harmonic transition-state theory on optB88-vdW//rev-vdW-DF2 run on loss of one H atom from adsorbed H2O to the Ru(10-15) surface, leaving OH* and H*, at a C2H5 precoverage of 5.9 per nm², surface cell area 1.35 nm² (remark: the same calculation in rev-vdW-DF2 missed its lab check on clean surfaces' barriers; the layer has a lower arrangement that the search missed; the search may have missed a lower arrangement of the layer) finished: log10(k_f/s⁻¹) at 200 °C = 6.0, log10(k_f/s⁻¹) at 300 °C = 7.0, log10(k_f/s⁻¹) at 400 °C = 7.7
harmonic transition-state theory on rev-vdW-DF2 run on reaction Rh(EtCp)(CO)2* + O* → Rh(CO)2* + cyclo[C(CH2CH3)(O)CHCHCHCH]* on Rh(111) precovered with 7.6 O per nm², surface cell area 1.57 nm² (remark: this method missed its lab check on clean surfaces' barriers; the layer rearranges into a higher form than its reference, and a lower one may exist; the layer has a lower arrangement that the search missed; the barrier may be too high, as the path starts above the reactants' lowest state; the search may have missed a lower arrangement of the layer; the path may rise further; the barrier may be too low, as DFT didn't follow the whole path; a lower path may have been missed; only an estimate, as no saddle converged; may be too fast, as any rise to the separated fragments isn't counted) finished: common logarithm of the rate constant of the forward reaction in s⁻¹ per site, at 200 °C and unit coverages = -18.6, common logarithm of the rate constant of the forward reaction in s⁻¹ per site, at 300 °C and unit coverages = -13.3, common logarithm of the rate constant of the forward reaction in s⁻¹ per site, at 400 °C and unit coverages = -9.5
harmonic transition-state theory on optB88-vdW//rev-vdW-DF2 run on dissociation of Ir(acac)3* into Ir(acac)2* and acac* on Ir(111) with 23.0 preadsorbed B atoms per nm², 1.61 nm² cell, acac: acetylacetonate (remark: the same calculation in rev-vdW-DF2 missed its lab check on clean surfaces' barriers; the layer has a lower arrangement that the search missed; the search may have missed a lower arrangement of the layer; the path may rise further; only an estimate, as no saddle converged; may be too fast, as any rise to the separated fragments isn't counted) finished: log10(k_f/s⁻¹) at 200 °C = -3.4, log10(k_f/s⁻¹) at 300 °C = -0.6, log10(k_f/s⁻¹) at 400 °C = 1.3, common logarithm of the reaction probability per molecule striking the surface from the gas at 300 °C = -2.4